Computed values

| crystal | symmetry | case | functional | remark | result |
|---|---|---|---|---|---|
| bare Si(100), with buckled dimers (p(2×2)) | - | surface Si atom (bonded to 3 Si, and to O of the adsorbate; 0.4 Å below the adsorbate-free surface's top heavy atom) beside intact adsorbed acetic acid, coverage 0.85 per nm² | r2SCAN on r2SCAN+rVV10 geometries | - | net Bader charge of the silicon atom in the ground state 0.69 e; Q$_{Bader}$ of Si (final state, incl. core-hole charge) -0.32 e |
| the reaction CH2CHCHCH2* → CH2CHCHCH* + H* on Ru(10-11) | - | - | optB88-vdW//rev-vdW-DF2 | not checked against measurements | reaction energy with each species adsorbed separately -0.28 eV |
| reaction Mo((CH3)3CN)2(N(CH3)2)* → Mo((CH3)3CN)(N(CH3)2)* + (CH3)3CN* on Si-terminated Mo3Si(110) | - | - | harmonic transition-state theory on rev-vdW-DF2 | this method missed its lab check on barriers | log10 k$_{fwd}$ (s⁻¹) at 200 °C 3.6; log10 k$_{fwd}$ (s⁻¹) at 300 °C 5.1; log10 k$_{fwd}$ (s⁻¹) at 400 °C 6.2; 300 °C reverse rate constant per site at unit coverages, log10(k/s⁻¹) -0.9 |
| β-brass (CuZn) | Pm$\bar{3}$m, #221 | J ⟂ [001] within the (110) surface plane, single crystal, Fuchs-Sondheimer-type diffuse surfaces with p = 0 | r2SCAN + a Boltzmann size-effect model | not checked against measurements; its bulk resistivity comes from a calculation that missed its lab check | resistivity at 295 K for a film thickness of 5 nm 9.20 micro-ohm cm; resistivity at 295 K for a film thickness of 10 nm 6.83 micro-ohm cm; resistivity at 295 K for a film thickness of 20 nm 5.40 micro-ohm cm |
| gas-phase dissociative ionization e⁻ + ScH(OMe)2 → ScH(OMe) + OCH3⁺ (rearranged) + 2 e⁻ | - | - | ωB97M-V//ωB97X-D3(BJ) | not checked against measurements | minimum energy thermochemically required for the reaction at 0 K 12.17 eV |
| WSi$_{2}$ | I4/mmm, #139 | vacancy-mediated migration of Pt, Si-site substitutional–vacancy pair, vacancy also on the Si site | r²SCAN | - | Bader charge of Pt in the lowest-energy configuration -1.13 e; magnetic moment of Pt in the lowest-energy state 0.0 μB; defect relaxation volume in the ground state 3.2 Å³; d$_{min}$(Pt-Si) in the lowest-energy configuration 2.46 Å; d$_{min}$(Pt-W) in the lowest-energy configuration 2.63 Å |
| N_O in amorphous In-Ga-Zn-O (In:Ga:Zn = 1:4:1) | - | site: O, original bonds: O–Ga 1.81 Å, O–Ga 1.87 Å, O–Zn 1.94 Å | DD-PBE0 | a learned potential made the glass; not checked against measurements, and a related check on crystals missed; a single hole may be bound too weakly; one site in one model | correlation energy U 0.19 eV |
| reaction [MoO$_{2}$F$_{3}$(OH)]²⁻ + HF ⇌ [MoO$_{2}$F$_{4}$]²⁻ + H$_{2}$O in aqueous solution | - | - | PBE0-D3(BJ)/SMD//B3LYP-D4 with no outer waters | not checked against measurements, and ωB97M-V/SMD's mean absolute error on binding constants is 8.1 log units | decimal logarithm of the equilibrium constant K at 25 °C 7.8 |
| amorphous multicomponent oxide with In, Ga and Zn cations in a mole ratio of 2:3:1 | - | O atom (neighbours Ga at 1.87 Å (which has 3 O), Ga at 1.90 Å (5 O), Ga at 1.96 Å (5 O); 3.82 Å from the defect) at an O vacancy holding one H (charge -1; as H on metal; the missing O was bonded to 1 In and 2 Ga; nearest metals Ga at 2.0 Å, In at 2.1 Å, Ga at 2.2 Å, Ga at 2.6 Å and Ga at 3.4 Å) | r²SCAN | not checked against measurements; a learned potential made the glass; it may ionize in a larger cell; metals trap two of the electrons, and in HSE06 such forms are almost never as stable as charge +1; without the cell's charged background, about 0.2 eV higher per unit of positive charge; with the core hole its sign may differ | initial-state contribution to the O 1s binding energy shift from the average over O atoms in the defect-free film -0.48 eV; initial-state O 1s core-level binding energy shift relative to the same atom in the defect-free structure 0.36 eV |
| gas-phase dissociative electron attachment e⁻ + WO2(OMe) → WO2⁻ + OCH3 | - | - | CCSD(T)//ωB97X-D3(BJ) | not checked against measurements; spin-contaminated | minimum energy thermochemically required for the reaction at 0 K 2.78 eV |
| Pt adsorbed on free-standing monolayer 1T-SnS$_{2}$ | - | - | rev-vdW-DF2 | such values missed their lab check | (2+/+) charge transition level above the VBM -0.35 eV; (2+/+) charge transition level below the CBM 1.83 eV; (+2/+1) transition level referenced to vacuum -7.29 eV; (+/0) charge transition level above the VBM 0.49 eV; (+/0) charge transition level below the CBM 0.99 eV; (+1/0) transition level referenced to vacuum -6.45 eV |
| gaseous Os(OH)4⁻ | - | quartet, anion of: tetrahydroxoosmium | B2GP-PLYP-D3(BJ)//ωB97X-D3(BJ) | the doublet is spin-contaminated, so the true gap may differ much | E$_{el}$(doublet) − E$_{el}$(quartet) 0.58 eV |
| W | Im-3m | free-standing 0.67 nm thick (110) film, 3 atomic layers, with 7 N atoms/nm² adsorbed in an ordered layer on the top face, 300 K, current along [001] | RPBE on rescaled r2SCAN geometries | not checked against measurements | G$_{ball}$/W 8.30 G₀/nm; Sharvin conductance per unit cross section G$_{Sh}$/A 0.948 ×10¹⁵ S/m²; per-area ballistic conductance ratio (G/A)/(G/A)_bulk 1.05; conductivity ratio σ/σ$_{bulk}$ assuming equal, constant relaxation times 0.693; ballistic conductance relative to the clean film along the same crystal direction 0.725 |
| the gas-phase dissociation Sb(NMe2)2 → Sb(NMe2) + NMe2 | - | - | r2SCAN-D4//ωB97X-D3(BJ) | not checked against measurements; a ground state's spin is unsure | bond dissociation energy at 0 K 1.89 eV |
| pair of bare Pt(111) and, as its reference, amorphous SiO$_{2}$ with 4.1 OH/nm² | - | initial uptake of tricarbonyl(trimethylenemethane)ruthenium after the inhibitor trimethoxy(propyl)silane (100 Pa; a full layer wherever it stays), precursor supplied at 10 Pa | transition-state theory on optB88-vdW//r2SCAN+rVV10 (no better than guessing on published processes) | r2SCAN+rVV10 missed its lab check on sticking probabilities; first steps on ideal surfaces, not a film's selectivity; one patch of a glass that a learned potential made; the reference surface relaxed to a lower form; the slab has a lower form; this approach missed its lab check on selectivity; uptake on Pt(111) is rough | log10 of the uptake rate ratio of Pt(111) to SiO$_{2}$ at 250 °C 16.1; log10 of the uptake rate ratio of Pt(111) to SiO$_{2}$ at 350 °C 14.4 |
| α-cristobalite SiO$_{2}$(101) slab with single (Q3) silanols at a coverage of 4.9 nm⁻² | - | C atom (in C8H13HfO; bonded to H, 2 C and Hf; one of 4 alike) of the adsorbed product of the step O-H* + Hf(MeCp)2Me(OMe) → O-Hf(MeCp)Me(OMe)* + MeCpH, adsorbed at a surface density of 0.61 × 10¹⁴ per cm² | r2SCAN ΔSCF on r2SCAN+rVV10 geometries | not checked against measurements; the product may have lower forms | core-level C 1s binding-energy shift (relative to C bonded to H, 2 C and Hf in gaseous Hf(MeCp)2Me(OMe), 1.42, 1.42 and 2.50 Å from its heavy neighbours) 0.29 eV; initial-state part of the C 1s shift (relative to C bonded to H, 2 C and Hf in gaseous Hf(MeCp)2Me(OMe), 1.42, 1.42 and 2.50 Å from its heavy neighbours) 0.72 eV; final-state (screening) part of the C 1s shift (relative to C bonded to H, 2 C and Hf in gaseous Hf(MeCp)2Me(OMe), 1.42, 1.42 and 2.50 Å from its heavy neighbours) -0.43 eV |
| m-ZrO$_{2}$ | - | Ag dopant on a Zr site, charge -1, atom: Ag with 4 O at 1.96 to 2.04 Å, part of the defect | PBEsol ΔSCF on r2SCAN geometries | such values missed their lab check, which had only other elements; less sure, as charge may have moved towards the hole | Ag 3d core-level shift with respect to Ag_Zr in the -3 charge state 3.69 eV |
| an O vacancy with added F near the interface of amorphous HfO2 on amorphous SiO2 | - | 1.2 Å into the amorphous HfO2 from interface 1 | HISS | one site in one model; a nearby site is lower; a lower state of another sort isn't counted; a lower structure may be missing; includes a wider rearrangement of the stack; not checked against measurements | energy change on passivation, atoms exchanged with F$_{2}$ molecules, Fermi level at midgap of amorphous HfO$_{2}$ (negative if exothermic) -5.09 eV; passivation reaction energy with HF as source and 1/2 H$_{2}$ as by-product, E$_{F}$ at mid-gap of amorphous HfO$_{2}$ (negative if exothermic) -2.05 eV |
| gas-phase dissociative electron attachment e⁻ + StBu → (CH3)2CS⁻ + CH3 | - | parent molecule: tert-butanethiyl radical | ωB97M-V//ωB97X-D3(BJ) | not checked against measurements | minimum energy thermochemically required for the reaction at 0 K 1.12 eV |
| the gas-phase ion-pair formation e⁻ + HfCl3(NSi2H6) → HfCl2(NSi2H6)⁺ (rearranged) + Cl⁻ + e⁻ | - | - | ωB97M-V//ωB97X-D3(BJ) | not checked against measurements | minimum energy thermochemically required for the reaction at 0 K 7.98 eV |
| the gas-phase reaction SiH3(NSi2H6) → SiH2 + disilazane | - | NSi2H6: disilylamido | PBE0-D3(BJ) | not checked against measurements | heat of reaction at 298 K (ΔH, negative if exothermic) 292.1 kJ mol⁻¹; reaction entropy at 298 K and 1 bar 162 J/(mol K) |
| SiH–ScSi(010) adsorption system (scandium/silicon surface termination, Miller indices in the c < a < b setting) | - | - | optB88-vdW//rev-vdW-DF2 | the same calculation in rev-vdW-DF2 missed its lab check; the program warned about an electronic state | formation energy ΔE$_{f}$ with respect to gaseous SiH$_{4}$ and H$_{2}$ -0.78 eV |
| gas-phase dissociative ionization e⁻ + MoCl5(OMe2) → MoCl5⁺ + Me2O + 2 e⁻ | - | - | r2SCAN-D4//ωB97X-D3(BJ) | not checked against measurements | minimum energy thermochemically required for the reaction at 0 K 9.52 eV |
| Hf(NMe2)4 adsorbed on β-Si3N4(0001) with 6.0 NH2 and 6.0 NH per nm² | - | associative (non-dissociative) adsorption at 0.67 nm⁻² | RPA+rSE@PBEsol//r2SCAN+rVV10 | not checked against measurements | adsorbate binding energy E$_{b}$ (more negative = stronger binding) -0.83 eV |
| reaction GeH$_{2}$(C$_{2}$H$_{4}$)(g) + e⁻ → GeH$_{2}$⁻(g) + C$_{2}$H$_{4}$⁺(g) + e⁻ | - | - | PBE0-D3(BJ)//ωB97X-D3(BJ) | not checked against measurements | minimum energy thermochemically required for the reaction at 0 K 9.97 eV |
| free-standing (112)-oriented anatase TiO$_{2}$ film (I41/amd, 2 cation layers thick) | - | without adsorbed species | one-shot HSE06 on r2SCAN+rVV10 orbitals and geometries | not checked against measurements; these methods wrongly put other TiO2 phases below rutile | bulk energy difference ΔE (parent crystal minus P42/mnm rutile) -90.5 meV per cation |
| zinc-blende GaAs | - | Zn at an interstitial site | r2SCAN with HSE06 band edges | a lower state may be missing | highest stable charge q 2 e; lowest stable charge state q 0.00 e |
| OH⁻ attack on a SiH(GeH$_{3}$)F-GeH$_{3}$ cluster representing SiGe with Si–Ge bond rupture in aqueous medium | - | extra explicit waters: 3, etchant: 1 M, mechanism: associative | LC-ωPBE-D3(BJ)/SMD//B3LYP-D4 | this method missed its lab check; rough, as its top isn't a saddle; ωB97M-V's barriers for Ge and SiGe are far above those from measured etch rates | Gibbs free energy barrier at 25 °C (largest rise from the reactants or any preceding minimum) 41.1 kJ mol⁻¹; log10 k (Eyring, per bond, k in s⁻¹, 25 °C, 1 M etchant) 5.6 |
| amorphous InGaZnO4 of low density (4.75 g/cm³) | - | In atom (bonded to 6 O; 3.56 Å from the defect) at an O vacancy (charge +2; the missing O was bonded to 3 In and 1 Ga; nearest metals In at 2.0 Å, Ga at 2.2 Å, In at 2.4 Å, In at 2.8 Å and Zn at 3.5 Å) | HSE06 on r2SCAN geometries | such values missed their lab check, which had only other elements; a learned potential made the glass | indium-115 quadrupolar coupling C_Q -277 MHz |
| the gas-phase reaction GeCl4 + NH3 → GeCl3(NH2) + HCl | - | - | transition-state theory on r2SCAN-D4//PBE0-D3(BJ) | not checked against measurements; the barrier from the reactants' complex may be much higher | log10 of the pseudo-first-order rate constant in s⁻¹ at 100 Pa of co-reactant and 200 °C -3.8; log10 of the pseudo-first-order rate constant in s⁻¹ at 100 Pa of co-reactant and 300 °C -2.7; log10 of the pseudo-first-order rate constant in s⁻¹ at 100 Pa of co-reactant and 400 °C -1.9 |
| zinc blende AlN doped with 37.5% Sc on the cation sites | - | cell and ions relaxed to zero stress, single Al$_{30}$Sc$_{18}$N$_{48}$ SQS cell | DFT-LDA | - | a-axis lattice constant 4.515 Å |
| the gas-phase dissociative ionization e⁻ + n-C4H10 → CH3CHCH2CH3⁺ + H + 2 e⁻ | - | parent molecule: butane | CCSD(T)//ωB97X-D3(BJ) | - | minimum energy thermochemically required for the reaction at 0 K 11.42 eV |